Formula, Space group, Method, Result
Ca2Au3Ga, Fmmm, DFT (r2SCAN), Im ε_inter at ħω = 0.5 eV 39; Im ε_inter at ħω = 0.75 eV 39; Im ε_inter at ħω = 1 eV 18; Im ε_inter at ħω = 1.25 eV 14; Im ε_inter at ħω = 1.5 eV 17; Im ε_inter at ħω = 2 eV 9.9
BaMg6Ag2, P4/mmm, DFT (r2SCAN), Ba-5d N(EF) per eV per Ba atom 0.86; Ag-4d N(EF) per eV per Ag atom 0.032
Sr4CaO5, I4/m, DFT (r2SCAN), electron effective mass in the ab plane 0.55 m0; electron effective mass along [001] 0.52 m0
Rb2H2Te, C2/c, r2SCAN+rVV10 shifted to the HSE06 gap, "direct absorption edge (α = 1 μm⁻¹) 4.15 eV; calculated optical absorption onset relative to Eg 0.17 eV; direct absorption edge (α = 10 μm⁻¹) 4.22 eV; α at 589 nm (direct transitions only) 0.00 per μm; ideal solar cell efficiency η (thickness L = 0.5 μm, direct absorption) 0.0 %"
Zr3Ru3Ge2Si, P-62m, DFT (r2SCAN), formation energy per atom -0.9 eV/atom
NaCaAsO4, Pnma, DFT (r2SCAN), As 4s PDOS per atom integrated over occupied states 0.5; centroid of the occupied As 4s PDOS (E_VBM = 0) -7.42 eV; As 4p PDOS per atom integrated over occupied states 1.2; centroid of the occupied As 4p PDOS (E_VBM = 0) -3.94 eV; O 2p PDOS per atom integrated over occupied states 5.1; centroid of the occupied O 2p PDOS (E_VBM = 0) -1.66 eV
Ac2ScGaO6, Fm-3m, DFT (r2SCAN), energy above the convex hull 18 meV per atom; E_coh 6.47 eV/atom; volumetric mass density 8.52 g/cc; DFT+SOC formation energy -3.369 eV/atom
AgAu2SnTe4, I-42m, r2SCAN+rVV10, "Ag 4d PDOS per atom integrated over occupied states 9.8; silver 4d band centre (filled states only, Fermi level at zero) -4.25 eV; Au 5d PDOS per atom integrated over occupied states 9.7; gold 5d band centre (filled states only, Fermi level at zero) -4.07 eV; Sn 5s PDOS per atom integrated over occupied states 1.5; tin 5s band centre (filled states only, Fermi level at zero) -7.95 eV"